| Crystal | Space group | System | Method | Remark | Highest phonon wavenumber at q = 0 (without LO–TO splitting) [cm-1] |
|---|---|---|---|---|---|
| cubic Ga4SbAs3 | P-43m, No. 215 | on the lattice of In4SbAs3 | GFN1-xTB (tight binding) | without LO-TO splitting | 177 |